Relaxed structures from a DFT study of the reaction Si3H8* → SiH3SiH2* + SiH3* on Si-terminated tetragonal WSi2(112) precovered with 6.4 Br per nm²

They can include metastable forms and reference structures, such as a clean host or a free molecule. Learned potentials proposed many of the starting structures, and made any amorphous part.

A slab (Br8Si60W24), relaxed in rev-vdW-DF2 with the first 48 atoms held:
92
Lattice="12.8777 0 0 -3.2607 9.6582 0 0 0 27.5" pbc="T T F"
Si 3.079 3.092 6
Si 9.518 3.092 6
Si -0.154 6.311 6
Si 6.285 6.311 6
Si 3.051 9.531 6
Si 9.49 9.531 6
Si 5.51 2.3 6.67
Si 11.949 2.3 6.67
Si 2.276 5.519 6.67
Si 8.715 5.519 6.67
Si -0.957 8.739 6.67
Si 5.482 8.739 6.67
W 1.479 1.485 7.322
W 7.918 1.485 7.322
W 4.685 4.705 7.322
W 11.124 4.705 7.322
W 1.451 7.924 7.322
W 7.89 7.924 7.322
Si 3.887 0.671 7.973
Si 10.326 0.671 7.973
Si 0.654 3.89 7.973
Si 7.093 3.89 7.973
Si 3.86 7.109 7.973
Si 10.299 7.109 7.973
Si 3.085 3.098 8.643
Si 9.524 3.098 8.643
Si -0.148 6.317 8.643
Si 6.29 6.317 8.643
Si 3.057 9.537 8.643
Si 9.496 9.537 8.643
W 5.493 2.283 9.294
W 11.932 2.283 9.294
W 2.26 5.503 9.294
W 8.699 5.503 9.294
W -0.973 8.722 9.294
W 5.465 8.722 9.294
Si 1.462 1.468 9.946
Si 7.901 1.468 9.946
Si 4.668 4.688 9.946
Si 11.107 4.688 9.946
Si 1.435 7.907 9.946
Si 7.874 7.907 9.946
Si 3.893 0.676 10.616
Si 10.332 0.676 10.616
Si 0.66 3.896 10.616
Si 7.099 3.896 10.616
Si 3.866 7.115 10.616
Si 10.304 7.115 10.616
W 3.078 3.076 11.263
W 9.5 3.081 11.266
W -0.147 6.314 11.265
W 6.291 6.298 11.253
W 3.034 9.538 11.261
W 9.491 9.529 11.29
Si 5.444 2.341 11.879
Si 2.294 5.512 11.885
Si 8.698 5.51 11.881
Si -0.96 8.746 11.878
Si 5.447 8.73 11.906
Si 11.96 2.268 12.041
Si 8.027 1.422 12.615
Si 1.473 7.937 12.635
Si 1.472 1.475 12.736
Si 11.137 4.662 12.697
Si 4.678 4.674 12.835
Si 7.895 7.887 12.764
W 10.323 7.111 13.148
W 10.338 0.658 13.203
W 7.138 3.946 13.211
W 0.711 3.964 13.178
W 3.876 7.149 13.16
W 3.91 0.622 13.272
Si 3.021 3.189 13.844
Si -0.124 6.262 13.827
Si 6.28 6.261 13.819
Si 9.576 3.019 13.861
Si 9.667 9.444 13.876
Si 6.19 1.626 14.048
Si 9.082 5.35 14.361
Si 2.484 5.534 14.515
Si -0.727 8.447 14.511
Si 5.787 8.526 14.523
Si 2.757 8.995 14.529
Si 11.587 1.211 15.225
Br -0.125 3.237 15.582
Br 3.338 1.799 15.709
Br 6.675 3.166 15.857
Br 5.841 7.981 16.737
Br -1.148 8.319 16.741
Br 2.494 5.314 16.773
Br 2.438 8.993 16.78
Br 11.565 0.7 17.397
